Computed values

Crystal; Symmetry; System; Functional; Remark; Result
amorphous InGaZnO4 with a low mass density of 5.53 g cm⁻³; -; "In atom (neighbours O at 2.13, 2.16, 2.18, 2.20, 2.24 and 2.42 Å; nearest metal Zn at 3.27 Å; 3.95 Å from the defect) at an O vacancy holding one H (charge 0; as H on metal; the missing O was bonded to 2 In and 1 Ga; nearest metals Ga at 1.7 Å, In at 2.6 Å, Ga at 2.9 Å, Zn at 3.2 Å and Ga at 3.5 Å)"; r2SCAN; "a learned potential made the glass; it may ionize in a larger cell; this form is never the stable one in HSE06"; "s-projected atomic spin population (PAW sphere) 0.005 electrons; p-orbital spin population in the atom's PAW sphere 0.001 electrons; net spin of d character in the atom's projector augmented-wave sphere 0.000 electrons"
CH2C(CH2)CHO* + O* → CH2C(CH2)CO* + OH* on Ru(0001); -; -; RPBE//rev-vdW-DF2; -; E_a relative to separately adsorbed reactants 1.55 eV
dissociative electron attachment to gas-phase GeClBr yielding Cl⁻ and GeBr; -; -; B2GP-PLYP-D3(BJ)//ωB97X-D3(BJ); not checked against measurements; E_th (thermochemical, 0 K) 0.48 eV
α-cristobalite SiO2(101) with 4.9 single silanols per nm²; -; "Ta atom (in C8H24N4Ta; bonded to 4 N, and to O of the surface) of the adsorbed product of the step O-H* + Ta(NMe2)5 → O-Ta(NMe2)4* + HNMe2, coverage 0.61 per nm²"; r²SCAN+rVV10; the product may have lower forms; "shortest Ta–N bond 1.95 Å; longest Ta–N bond 2.07 Å; r(Ta_ads–O_surf) 2.02 Å; Δz above the uppermost heavy atom of the adsorbate-free surface 2.0 Å"
cubic BN; F-43m; N_i defect, most stable geometry for each charge state; HSE06; not checked against measurements; "ε(1+/0) − E_v 1.76 eV; pressure coefficient of ε(+1/0) − E_V 1 meV/GPa; d(E_C − E_T)/dp, +1/0 level 2 meV/GPa"
cubic Rh; Fm-3m; Zn_Rh defect; r2SCAN; the same calculation in PBEsol missed its lab check; isotropic elastic dipole (positive for lattice expansion) -0.4 eV
alpha-Al2O3; -; V_Al defect, charge -2, spin 1/2, about C1 symmetry, nucleus: O with 3 Al at 1.77 to 1.84 Å, 2.7 Å from the atom with the most spin; HSE06; -; "smallest-magnitude principal value of the ¹⁷O hyperfine tensor 0.03 MHz; principal component of A(¹⁷O) with the second-largest magnitude 0.08 MHz; ¹⁷O HFC principal value A_ii (greatest in magnitude) -13.7 MHz; A_iso^core(¹⁷O) 3.48 MHz"
gaseous Ge; -; name: germanium atom; ωB97M-V//ωB97X-D3(BJ); "not checked against measurements; an atom's spin-orbit lowering may be too small"; adiabatic electron affinity E_ea 1.16 eV
AlMeCl2 adsorbed on bare NiSi(010), in the setting Pnma, whose b is the shortest axis; -; coverage 0.89 per nm², reacted: split into AlCl2 (on Ni and Si) and CH3 (on Si), 1 Al-C bond opened; r²SCAN+rVV10; "not checked against measurements; the thin slab distorts; counts from the monomer, though the vapour can be largely dimers; the surface is metastable, as it has a lower form; other products may be lower"; reactive adsorption energy from the gas (negative if exothermic) -2.49 eV
amorphous HfO2 with 6.7 F atoms/nm²; -; N atom (bonded to 2 C and Si, and to Hf of the surface) of intact adsorbed SiMe3(NMe2), adsorbed at a surface density of 0.84 × 10¹⁴ per cm²; r²SCAN ΔSCF on r²SCAN+rVV10 geometries; "its lab check passed, but had no case like this; one small patch, and a learned potential made the glass; the surface is metastable, as it has a lower form"; N 1s binding energy (referenced to the vacuum level of the adsorbate-free surface, calibrated to one measured line) 404.86 eV
reaction Ta((CH3)3CN)(N(CH3)2)(NH2)* → Ta((CH3)3CN)(N(CH3)2)* + NH2* on N-terminated ε-TaN(10-11); -; -; harmonic transition-state theory on optB88-vdW//rev-vdW-DF2; the same calculation in rev-vdW-DF2 missed its lab check on barriers; "log10 of the forward rate constant in s⁻¹ at 200 °C 2.8; log10 of the forward rate constant in s⁻¹ at 300 °C 4.7; log10 of the forward rate constant in s⁻¹ at 400 °C 5.9; base-10 logarithm of the per-site reverse rate constant in s⁻¹ at 300 °C and unit coverages 2.6"
Si(100)-(2×1) with two Cl atoms per dimer, one at each end; -; "N atom (in C2H6N; bonded to 2 C, and to Si of the surface; N-C 1.46 Å, N-surface Si 1.71 Å) of reacted Sn(NMe2)4 (split into C4H12Cl2N2Sn (with Cl2 from the slab, with no bond to the surface) and 2 × C2H6N (on Si)), adsorbed at a surface density of 0.85 × 10¹⁴ per cm²"; PBEsol ΔSCF on r²SCAN+rVV10 geometries; "not checked against measurements; other products may be lower"; ΔBE(N 1s) relative to N bound to 2 C and Sn in TDMASn vapor -0.13 eV
ruthenium–iodine neutral-atom pair in isolation; -; spin-polarized (unrestricted), lowest state found; scalar-relativistic ωB97M-V; unlike r2SCAN's; net number of unpaired spins at a separation of 0.45 Å 1
4H-SiC; -; (H_i–B_Si) defect complex, 4H polytype, charge -1, spin 1/2, on the hexagonal site of Si, about C3v symmetry, nucleus: Si with 4 C at 1.88 to 1.91 Å, 3.09 Å from the atom with the most spin, mean of 6 alike; DD-PBE0 on HSE06 geometries; the isotropic part lacks core polarization; "²⁹Si isotropic hyperfine coupling constant -8.11 MHz; ²⁹Si dipolar hyperfine coupling T (A∥ = a_iso + 2T) -1.68 MHz"
third transition state for Si–N bond cleavage by aqueous H2F3⁻ in the silicon nitride cluster model Si(NH2)2(OH)-NHSiH3; -; "3 further explicit waters, etchant at 1 mol/L, associative path; at this point: Si-F forms"; B3LYP-D4/C-PCM; -; "interatomic distance r(Si-N) for the bond to the departing group 1.730 Å; imaginary frequency magnitude 111 cm⁻¹; r(Si–F, forming) 2.679 Å; ∠(incoming group···central atom–leaving group) 172 °"
pristine W(110); -; "reaction Mo(MeCp)(CO)2(NO) → Mo(MeCp)(CO)(NO)* + CO* (Mo(MeCp)(CO)2(NO) = dicarbonyl(methylcyclopentadienyl)(nitrosyl)molybdenum) at a full inhibitor layer of acetylacetone (enol) (bound by Hacac → C5H7O2* + ½ H2; 2.7 per nm²), 10 Pa gas pressure, 1.48 nm² cell"; transition-state theory on optB88-vdW//r²SCAN+rVV10; "not checked against measurements; from a constrained structure, not a true saddle; the final products' energy is unknown; the top may be a constrained point on the way into the layer; with estimated vibrations"; "log10 of the net rate per site in s⁻¹ at 150 °C, for this reaction in the absence of competing ones -25.5; log10 of the net rate per site in s⁻¹ at 250 °C, for this reaction in the absence of competing ones -21.6; log10 of the net rate per site in s⁻¹ at 350 °C, for this reaction in the absence of competing ones -18.9"
the aqueous cleavage of the Si-Ge bond of SiH2(GeH3)-GeH3 (a cluster model of SiGe) by water (helped by H3PO4); -; 3 further explicit waters, etchant at 1 mol/L, an alternative to the lowest path found, direct path with no adduct; PBE0-D3(BJ)/SMD//B3LYP-D4; "this method missed its lab check; ωB97M-V's barriers for Ge and SiGe are far above those from measured etch rates"; Gibbs free energy barrier at 25 °C (largest rise from the reactants or any preceding minimum) 128.6 kJ mol⁻¹
beta-Si3N4; -; P_Si defect, charge 0, spin 1/2, about C1 symmetry, nucleus: P with 4 N at 1.67 to 1.81 Å, part of the defect and with the most spin; HSE06; this charge is never the stable one; "spin density integrated over the atom's Voronoi cell 0.380 electrons; s-projected spin magnetization within the atom's PAW sphere 0.034 electrons; p-orbital spin population in the atom's PAW sphere 0.150 electrons; d contribution to the site's PAW-sphere spin magnetisation 0.072 electrons"
dissociative electron attachment to gas-phase GaH(OH)2 forming OH⁻ and GaH(OH); -; -; PBE0-D3(BJ)//ωB97X-D3(BJ); not checked against measurements; E_th (thermochemical, 0 K) 2.73 eV
Si(CH3)2(OC(CF3)(CHC(CF3)(O)))* on Ir(111); -; -; rev-vdW-DF2; -; "r_max(C–C), adsorbate-internal bonds 1.54 Å; largest C-F bond length inside the adsorbate 1.36 Å"
Σ21 (541)[-111] symmetric tilt grain boundary in CsCl-type IrAl; -; -; r2SCAN; -; r_void,max (void center to nearest nucleus) 2.10 Å
rutile-type TiO2 with 1 Zr substituted for Ti per 8 formula units; -; (110) film clamped to the lattice of RuO2, space group C2, the ideal rutile cell's axes a ≤ b, single domain at 0 K and fixed strain; LDA; "the same calculation in r2SCAN+rVV10 missed its lab check; functionals give different space groups; for one orientation of the dopants; the field probably drives it into or near another form; the cell is polar, so this may be a frozen ferroelectric's response; r2SCAN+rVV10 missed a lab check of how strain shifts anatase's soft mode; undoped rutile TiO2 comes out much too soft"; "field-induced polarization perpendicular to the film at 1 MV/cm, for the softer field polarity 24.11 μC/cm2; stored energy density at an out-of-plane field of 1 MV/cm in the softer direction 12.55 J/cm³"
gas-phase fragmentation of the C2F3Cl⁻ anion to CFClCF⁻ and atomic fluorine; -; parent molecule: chlorotrifluoroethylene; ωB97M-V//ωB97X-D3(BJ); not checked against measurements; D(0 K) 3.12 eV
the reaction Al(CH3CH(CH2)CH3)2(N(CH3)2)* → Al(CH3CH(CH2)CH3)(N(CH3)2)* + CH3CH(CH2)CH3* on Al/Sc-terminated Al3Sc(111); -; -; rev-vdW-DF2; -; "Al-C bond length in the transition state (breaking bond) 2.95 Å; modulus of the imaginary harmonic frequency of the transition structure on a rigid slab 83 cm⁻¹; q_Bader(ads) at the TS -1.14 e; ZPE(TS) − ZPE(reactant state) -0.01 eV"